AgHg3 (Cmcm)
functional: r2SCAN meta-GGA
enthalpy of formation: 0.08 eV per atom

LiPr4CuO8 (Cmmm)
functional: r2SCAN meta-GGA
enthalpy of formation: -2.94 eV per atom

Re7CN2 (P-3m1)
functional: r2SCAN meta-GGA
enthalpy of formation: -0.09 eV per atom

Rb6Al3H4F11 (Pmm2)
functional: r2SCAN meta-GGA
enthalpy of formation: -2.65 eV per atom

MnSi2 (P6222)
functional: r2SCAN meta-GGA
enthalpy of formation: -0.13 eV per atom

Eu2B2O5 (P2_1/c)
functional: r2SCAN meta-GGA
enthalpy of formation: -2.95 eV per atom

Pd2Sc2Se3 (R-3m)
functional: r2SCAN meta-GGA
enthalpy of formation: -1.21 eV per atom

Ra3Mo2O9 (R-3m)
functional: r2SCAN+U
enthalpy of formation: -2.63 eV per atom

AgMgBeAlTe4 (P3m1)
functional: r2SCAN+rVV10
enthalpy of formation: -0.40 eV per atom

Sr16CuHf7O32 (P2/m)
functional: PBE0
enthalpy of formation: -3.06 eV per atom

Pt3Au2 (R-3m)
functional: r2SCAN meta-GGA
enthalpy of formation: 0.03 eV per atom

InPaO4 (I4_1/a)
functional: r2SCAN meta-GGA
enthalpy of formation: -3.00 eV per atom

HgBe2Te3 (Imm2)
functional: r2SCAN+rVV10
enthalpy of formation: -0.34 eV per atom

Ti15S28 (P312)
functional: r2SCAN+rVV10
enthalpy of formation: -1.53 eV per atom

Bi8InSe12 (P-3m1)
functional: r2SCAN+rVV10
enthalpy of formation: -0.40 eV per atom

Cu4TeSe (P3m1)
functional: r2SCAN meta-GGA
enthalpy of formation: -0.07 eV per atom

LaMgNTe (P4/nmm)
functional: r2SCAN+rVV10
enthalpy of formation: -1.12 eV per atom

A15 Nb3Te
functional: r2SCAN meta-GGA
enthalpy of formation: -0.23 eV per atom

LiAl2O2N (Cmc2_1)
functional: r2SCAN+rVV10
enthalpy of formation: -2.54 eV per atom

K2Tl2V2O7 (P-3m1)
functional: r2SCAN meta-GGA
enthalpy of formation: -2.20 eV per atom

Ga3AsS3 (P222_1)
functional: r2SCAN+rVV10
enthalpy of formation: -0.67 eV per atom

Cs2Ag3Cu3Ge8Si6S24 (P2)
functional: r2SCAN+rVV10
enthalpy of formation: -0.62 eV per atom

CaNi4O8 (R-3m)
functional: r2SCAN+U
enthalpy of formation: -1.27 eV per atom

1T''-niobium ditelluride
functional: r2SCAN+rVV10
enthalpy of formation: -0.54 eV per atom